* wurtzite ZnO(10-10) face after fluorination to 11.9 F atoms per nm², surface F atom (bonded to Zn, and to Ga of the adsorbate; 0.3 Å below the adsorbate-free surface's top heavy atom) beside reacted GaMe3 (split into C2H6Ga (on F and O) and CH3 (on Zn)), coverage 0.75 per nm²: r²SCAN+rVV10 (remark: the surface is metastable, as it has a lower form; other products may be lower) fluorine–zinc bond length 1.91 Å, length of the F-Ga bond to the adsorbed species 1.95 Å